Simulation summary

Compound  Case  Functional  Remark  Result
amorphous SiO2 with 4.1 OH per nm²  MoCl5 adsorbed on a full inhibitor layer of 2,2,6,6-tetramethyl-3,5-heptanedione (enol) (bound by Hthd + OH* → C11H19O2* + H2O; 1.4 per nm²), 1.45 nm² cell  transition-state theory on HSE06-D3(BJ)//r2SCAN+rVV10  not checked against measurements; one patch of a glass that a learned potential made; the reference layer relaxed to a lower form; the slab has a lower form; with estimated vibrations  Arrhenius Ea for molecular desorption at 400 °C 0.66 eV; common logarithm of k_des in s⁻¹ for the molecularly adsorbed species leaving intact at 250 °C 10.1; common logarithm of k_des in s⁻¹ for the molecularly adsorbed species leaving intact at 400 °C 11.6; common logarithm of k_des in s⁻¹ for the molecularly adsorbed species leaving intact at 550 °C 12.5
NH2/NH-terminated amorphous Si3N4 (4.3 NH2/nm², 4.3 NH/nm²)  (cyclopentadienyl)tris(dimethylamido)hafnium adsorbed on a full inhibitor layer of butanal (bound by butanal → C4H8O*; 0.9 per nm²), 1.16 nm² supercell  transition-state theory on HSE06-D3(BJ)//r2SCAN+rVV10  not checked against measurements; one patch of a glass that a learned potential made; the slab has a lower form; with estimated vibrations  Arrhenius Ea for molecular desorption at 250 °C 1.17 eV; common logarithm of k_des in s⁻¹ for the molecularly adsorbed species leaving intact at 150 °C 5.2; common logarithm of k_des in s⁻¹ for the molecularly adsorbed species leaving intact at 250 °C 7.9; common logarithm of k_des in s⁻¹ for the molecularly adsorbed species leaving intact at 350 °C 9.7
clean tungsten (110) surface  MoO2Cl2 adsorbed on a full inhibitor layer of aniline (bound by aniline → C6H6N* + ½ H2; 2.0 per nm²), 1.48 nm² supercell  transition-state theory on r2SCAN+rVV10  not checked against measurements; with estimated vibrations  Arrhenius Ea for molecular desorption at 400 °C 4.45 eV; log10 of the attempt frequency for molecular desorption in s⁻¹ at 400 °C 18.0; common logarithm of k_des in s⁻¹ for the molecularly adsorbed species leaving intact at 250 °C -24.9; common logarithm of k_des in s⁻¹ for the molecularly adsorbed species leaving intact at 400 °C -15.3; common logarithm of k_des in s⁻¹ for the molecularly adsorbed species leaving intact at 550 °C -9.3